At the r2SCAN level, the (001) surface of As2 La1 O8 Y1 (I-4) (top layer 2 O, then LaAs, from the bulk band edges) shows an electron affinity χ of 2.37 eV.

At the r²SCAN+rVV10 level, the (111) surface of Nb1 Se4 Tl3 (I-43m) (top layer Se, then Se, from the bulk band edges) shows an electron affinity χ of 3.94 eV.

According to r2SCAN, the (010) surface of mcbirneyite (copper(II) orthovanadate) (top layer O (out of VO2), then VO (out of VO2) and CuO, from the bulk band edges) has an electron affinity χ of 6.96 eV.

At the r2SCAN level, the (110) surface of B6 Li1 Si1 (Cmce) (top layer B, then B and LiSiB4, from the bulk band edges) shows an electron affinity χ of 2.93 eV.

According to r2SCAN, the (100) surface of Cl1 Na3 O1 (Pm-3m) (top layer Na2O, then NaCl, from the bulk band edges) has an electron affinity χ of 1.67 eV.

At the r2SCAN level, the (110) surface of Cd2 Ge1 P4 Sn1 (I-4) (top layer P, then CdSn, from the bulk band edges) shows an electron affinity χ of 4.29 eV.

According to HSE06, the (001) surface of potassium dimolybdate (P-1) (top layer O, then K, from the bulk band edges) has an electron affinity χ of 2.59 eV.

At the r2SCAN level, the (10-12) surface of ordered Mg0.5Zn0.5S (P3m1) (top layer half a plane of Mg, then S, from the bulk band edges) shows an electron affinity χ of 3.81 eV.

At the r2SCAN level, the (10-1) surface of KHTeOF4 (P21) (ending in 2 F over Te, from the bulk band edges) shows an electron affinity χ of 1.66 eV.

At the HSE06 level, the (11-20) surface of CaCN2 (R-3m) (ending in CaCN2 over CaCN2, from the bulk band edges) shows an electron affinity χ of 0.44 eV.

At the HSE06 level, the (10-11) surface of F6 Li2 Nb1 (P-31m) (top layer F, then F and Li, from the bulk band edges) shows an electron affinity χ of 3.95 eV.

According to r2SCAN, the (010) surface of Ge1 Mg2 N4 Sn1 (Pmn21) (top layer Mg2N2, then SnGeN, from the bulk band edges) has an electron affinity χ of 3.08 eV.

At the r2SCAN level, the (22-1) surface of magnesium tungstate (P2/c) (top layer 0.5 O (out of MgWO4), then MgWO3.5 (out of MgWO4) and MgWO4, from the bulk band edges) shows an electron affinity χ of 5.05 eV.

At the r2SCAN level, the (001) surface of Ga(SO4)F (P-1) (ending in half a plane of Ga over O, from the bulk band edges) shows an electron affinity χ of 4.33 eV.

According to HSE06, the (110) surface of weberite-type Ag2NiGaF7 (top layer half a plane of F, then F and F, from the bulk band edges) has an electron affinity χ of 4.43 eV.

According to r2SCAN, the (010) surface of O5 Sr1 Ti2 (Cmcm) (top layer 2 O, then Sr, from the bulk band edges) has an electron affinity χ of 3.29 eV.

At the HSE06 level, the (110) surface of sodium tetrasulfide (I-42d) (top layer S, then 2 S, from the bulk band edges) shows an electron affinity χ of 3.42 eV.

According to HSE06, the (110) surface of As4 Cd1 Mg1 Si2 (I-4) (top layer As, then MgSi, from the bulk band edges) has an electron affinity χ of 3.52 eV.

According to r²SCAN+rVV10, the (132) surface of Be1 Cd4 Se5 (I-4) (top layer Se, then Cd4BeSe3, from the bulk band edges) has an electron affinity χ of 4.57 eV.

According to r2SCAN, the (001) surface of Ba(NH3)(BH4)2 (Pnma) (ending in H over 2 H, from the bulk band edges) has an electron affinity χ of 1.06 eV.

According to HSE06, the (20-1) surface of ReOF4 (C2/c) (ending in F over OF, from the bulk band edges) has an electron affinity χ of 5.28 eV.

At the r²SCAN+rVV10 level, the (021) surface of C2H4LiO5P (P21/c) (top layer half a plane of H, then LiO, from the bulk band edges) shows an electron affinity χ of 1.54 eV.

At the HSE06 level, the (210) surface of RbH2PO2 (Pnma) (ending in H over O, from the bulk band edges) shows an electron affinity χ of 0.30 eV.

According to r²SCAN+rVV10, the (001) surface of Ag2 In2 S1 Se3 (C2) (top layer Ag, then Se, from the bulk band edges) has an electron affinity χ of 5.05 eV.

At the r²SCAN+U level, the (10-12) surface of Mn1 Ni1 O8 Se2 (P-3m1) (top layer O, then 2 O, from the bulk band edges) shows an electron affinity χ of 5.12 eV.

According to HSE06, the (001) surface of Al2 S3 Se1 Zn1 (P1) (top layer half a plane of Al, then 2 S, from the bulk band edges) has an electron affinity χ of 3.55 eV.

At the HSE06 level, the (130) surface of Ba2 Ga1 In1 O5 (Imma) (top layer half a plane of Ga, then O, from the bulk band edges) shows an electron affinity χ of 2.01 eV.

At the HSE06 level, the (132) surface of MgCd4S5 (I-4) (ending in MgCd4S5 over MgCd4S5, from the bulk band edges) shows an electron affinity χ of 4.14 eV.

According to HSE06, the (100) surface of Co1 Na5 O2 S1 (P4/mmm) (top layer Na2S, then Na3CoO2, from the bulk band edges) has an electron affinity χ of 1.09 eV.

According to HSE06, the (101) surface of SnGe2Si (I-42d) (ending in Sn over Ge, from the bulk band edges) has an electron affinity χ of 3.47 eV.

According to r2SCAN, the (110) surface of LiCa2C3H (P4/mbm) (top layer Li2H2, then Ca, from the bulk band edges) has an electron affinity χ of 0.64 eV.

At the HSE06 level, the (10-1) surface of F8 O2 Sb1 Tc1 (P21/c) (top layer 2 F, then F, from the bulk band edges) shows an electron affinity χ of 6.51 eV.